formula, case, theory, remark, initial-state chemical shift of the Ga 1s binding energy from its mean in the defect-free film [eV], "initial-state contribution to the Ga 1s binding energy shift, referenced to the same atom with no defect present [eV]"
amorphous InGaZnO4 (cooled at 3 K/ps), "Ga atom (bonded to 4 O; 2.44 Å from the defect) at interstitial H (charge -1; as a hydroxyl; nearest metals Ga at 2.4 Å, Zn at 2.5 Å, Ga at 2.5 Å, Zn at 2.7 Å and Zn at 2.8 Å)", DFT (r2SCAN), "not checked against measurements; a learned potential made the glass; it may ionize in a larger cell; metals trap two of the electrons, and in HSE06 such forms are almost never as stable as charge +1; includes a lasting rearrangement of the glass; without the cell's charged background, about 0.2 eV higher per unit of positive charge; with the core hole its sign may differ", -0.21, -0.34